DFT results

one H2O molecule on free-standing monolayer h-BN with a divacancy, at its physisorption site by HSE06-D3(BJ) on r2SCAN+rVV10 geometries (remark: the molecule can also react with the sheet) => calculated zone-center energy gap in a periodic sheet of 70 atoms 3.17 eV